MgSiF6 (P-31c); DFT-r2SCAN; energy separation ΔE to the next valence band: 0.00 eV
RbBiCr2O8 (Pnna); DFT-r2SCAN; energy separation ΔE to the next valence band: 0.00 eV